First-principles data

Cs₃Ag(SeO₄)₂ [P-3m1, #164] by r2SCAN shifted to the HSE06 gap => static index of refraction (electronic only) 1.71, electronic dielectric constant 2.91, index of refraction n for 589 nm light 1.73, long-wavelength Δn 0.006, birefringence at a wavelength of 589 nm 0.006, Abbe no. 46
Y₂PdPt₃Si₄ [P-4m2, #115] by r²SCAN => cell volume per atom 17.1 Å³/atom
C17H12ClN3O5 [P-1] by r²SCAN => electronic band gap at the r2SCAN level without SOC 2.14 eV
BaIn₂GaGe [Imm2, #44] by r²SCAN => plasma energy ħω_p 4.24 eV, √⟨v_F²⟩ 9.17 ×10⁵ m/s, resistivity–mean free path product (ρλ) 26.8 ×10⁻¹⁶ Ω m², minimum plasma energy ħω_p 1.73 eV, largest principal plasma frequency 5.59 eV, resistivity scaling figure of merit ρλ for the best axis 16.0 ×10⁻¹⁶ Ω m²